Calculated properties

monoclinic GdNbO4(010) covered by hexagonal AuSn(0001) was studied in r2SCAN+rVV10 (remark: this method failed a lab check: work of separation), where its interfacial work of separation equals 0.287 J m-2.

Within r2SCAN+rVV10 with HSE06 band edges, cubic ZrO2(111)/triclinic In4Sn3O12(01-1) is found to have a VBO (ZrO2 relative to In4Sn3O12) of 0.358 eV and a CBO (ZrO2 relative to In4Sn3O12) of 2.57 eV.